PBEsol+D3(BJ) predicts that La2AgAuO4 (space group P-1) (1 + 1 superlattice) has a mean electron mass of 0.62 electron masses.

DFT (r2SCAN) predicts that Sn3Se (space group Pmm2, #25) has an energy of formation of -0.1 eV per atom.

DFT (r2SCAN) predicts that V3Ru (space group Cmcm, #63) has a volume of 13 Å³ per atom.

DFT (PBEsol) predicts that Pt3PdCoNiSi3Ge3 (space group Pm, #6) (SL with (m, n) = (1, 1)) has an energy of formation of -0.5 eV per atom.

DFT (r2SCAN) predicts that an atomically thin sheet of nickel(II) telluride (2L, θ = 180°, Te aligned over a deeper Te atom) has a work function of 4.7 eV.

DFT (PBEsol) predicts that Mn4FeCoNi2 (space group Pmmm) (1 + 1 superlattice) (remark: doubtful) has a density of states within about 0.4 eV of the Fermi level of 1.389 states/eV per atom, a spin polarisation near the Fermi level of 24.14 % and a largest spin moment on one atom of 1.136 μB.

DFT (PBEsol) gives Ti2Pd2SiGe (space group Pmn21, #31) (remark: doubtful: the average over energy may be far from the value at the Fermi level itself, and can even change the other way) a density of states within about 0.4 eV of the Fermi level of 0.459 states/eV per atom.

DFT (r2SCAN) gives Y2MoO2 (space group I4/mmm, #139) a bulk modulus of 82 GPa.

DFT (PBEsol) gives Zr4FeCo (space group I422, #97) an energy of formation of -0.2 eV per atom.

PET-OMAD-S (machine-learned potential) predicts that SrAuSnPb (space group C2/m, #12) (SL with (m, n) = (2, 2)) has a volume of 28 Å³ per atom.

RPA@PBEsol predicts that Co5Pd (space group P-6m2, #187) (remark: doubtful: it includes the strain energy of another functional's geometry) has an energy of formation of 0.0 eV per atom.

hybrid DFT (HSE06) gives Cu2InAlS2Se2 (space group P1, #1) a theoretical band gap of 1.8 eV.

SevenNet-l3i5 (machine-learned potential) gives CdHgOTe (space group I212121, #24) (SL with (m, n) = (1, 1)) (remark: doubtful: it relaxed to a cell whose proportions differ from the given one's by over 8%) a shear modulus (Hill average) of 11.17 GPa, a Young's modulus (Hill average) of 31.56 GPa, a highest zone-centre vibration of the computed cell of 359.4 cm⁻¹, a Poisson's ratio (Hill average) of 0.413, a longitudinal speed of sound in a polycrystal of 3.161 km/s and a transverse speed of sound in a polycrystal of 1.218 km/s.

SCAN gives CaNiSnGe2 (space group I4mm, #107) (remark: doubtful: it includes the strain energy of another functional's geometry) an energy of formation of -0.4 eV per atom.

EAM (force field) predicts that PdNi3 (space group P63/mmc, #194) has an elastic constant C44 of 38.46 GPa, a highest zone-centre vibration of the computed cell of 273.3 cm⁻¹, a Poisson's ratio (Hill average) of 0.342, a longitudinal speed of sound in a polycrystal of 4.716 km/s, a transverse speed of sound in a polycrystal of 2.312 km/s and an elastic Debye temperature of 336.8 K.

DFT (PBEsol) predicts that Y3PSbAs (space group Pmmn, #59) (SL with (m, n) = (2, 2)) has an energy of formation of -1.5 eV per atom.

rVV10 gives CuAgSc2S4 (space group I-4) (1 + 1 superlattice) a volume of 23 Å³ per atom.

optB86b-vdW predicts that ScSF (space group P4/nmm, #129) has a hole mass (harmonic mean over directions) of 0.513 m_e.

PET-OMAD-S (machine-learned potential) gives CsZnAs (space group P63/mmc, #194) a shear modulus (Hill average) of 22.88 GPa, a Young's modulus (Hill average) of 55.52 GPa, an elastic constant C11 of 85.62 GPa, an elastic constant C12 of 25.34 GPa, an elastic constant C13 of 9.15 GPa and an elastic constant C33 of 48.59 GPa.

DFT (LDA) gives Ca2Co2SnSi (space group P4mm, #99) (SL with (m, n) = (1, 1)) a density of states within about 0.4 eV of the Fermi level of 0.796 states/eV per atom.

MACE-MPA-0 (machine-learned potential) predicts that Nb5Cr (space group Cmmm, #65) has an elastic Debye temperature of 245.4 K.

DFT (PBEsol) predicts that Ba2MgCu3P4 (space group P-4m2, #115) has a density of 5.509 g/cm³, a mean distance to the nearest neighbour of 2.622 Å, a lattice constant a of 4.300 Å, a lattice constant c of 10.00 Å and a mean distance from P to its 4 nearest neighbours of 2.480 Å.

DFT (r2SCAN) predicts that YNiPtB2C (space group Cmme, #67) (SL with (m, n) = (1, 1)) has a density of states within about 0.4 eV of the Fermi level of 0.358 states/eV per atom.

DFT (r2SCAN) predicts that tin disulfide (space group Fd-3m, #227) has a lattice constant a of 10.43 Å, a density of 4.279 g/cm³, a mean distance to the nearest neighbour of 2.577 Å and a mean distance from Sn to its 6 nearest neighbours of 2.577 Å. Measurements on SnS2 (P-3m1) find a density of 4.3 g/cm³.

MACE-MPA-0 (machine-learned potential) gives LaRuIrAsSi (space group P4mm, #99) (SL with (m, n) = (1, 1)) a volume of 18 Å³ per atom.

TM gives Cs5KSb2 (space group P-6m2, #187) (remark: doubtful: it includes the strain energy of another functional's geometry) an energy of formation of -0.4 eV per atom.

hybrid DFT (HSE06) predicts that HfZrTiAlN (space group Amm2, #38) (SL with (m, n) = (1, 1)) has a density of states within about 0.4 eV of the Fermi level of 0.387 states/eV per atom.

PET-OMat-S (machine-learned potential) gives Au3PdIn (space group P3m1, #156) an elastic constant C11 of 111.9 GPa, an elastic constant C12 of 94.18 GPa, an elastic constant C13 of 84.62 GPa, an elastic constant C33 of 146.0 GPa, an elastic constant C44 of -0.63 GPa and a highest zone-centre vibration of the computed cell of 157.4 cm⁻¹.

WC predicts that ScTiAu2 (space group Pmm2, #25) (SL with (m, n) = (1, 1)) has a volume of 18 Å³ per atom.

PET-OMat-S (machine-learned potential) gives Ti2RhAu3 (space group P4mm) a shear modulus (Hill average) of 33.64 GPa, a Young's modulus (Hill average) of 94.26 GPa, an elastic constant C11 of 175.7 GPa, an elastic constant C12 of 172.9 GPa, an elastic constant C13 of 125.0 GPa and an elastic constant C33 of 232.2 GPa.

RPA@r²SCAN predicts that Ni4BC (space group P-6m2, #187) (SL with (m, n) = (1, 1)) has an energy of formation of 0.2 eV per atom.

DFT (r2SCAN) predicts that Y2CdZn (space group Pmma) has an energy of formation of -0.4 eV per atom.